1. CoNi2B [Cmcm], (110) surface, 5.2 Å film: PBEsol average nearest-neighbor distance 1.954 angstrom, vertical distance between the film's topmost and bottommost nuclei 4.266 angstrom, shortest interatomic distance 1.920 angstrom
2. MgPb2Sn3Te6 [C2/m, No. 12], point defect Bi_Sn (site 2 of 2), 16.7% Bi-doped: PBEsol (remark: doubtful: the k-mesh, or the interpolation on it, may be too coarse) a-axis lattice constant 19.32 angstrom, unit-cell parameter b 4.453 angstrom, cell parameter along the c axis 8.964 angstrom